DFT results

When TiGaN2 in P4/mmm is calculated with DFT-r2SCAN (remark: doubtful: the cell and its end members may not have kept one structure), the enthalpy of mixing ΔH_mix from the Fm-3m end members GaN and TiN is 156.5 meV atom⁻¹.